Computed values

chalcopyrite zinc silicon nitride by HSE06 -> theoretical least direct gap 4.77 eV, density 4.92 g/cm³, energy above competing phases 10 meV/atom
K₃NaMg₂Si₂O₈ (C2, monoclinic) by HSE06 -> theoretical least direct gap 5.51 eV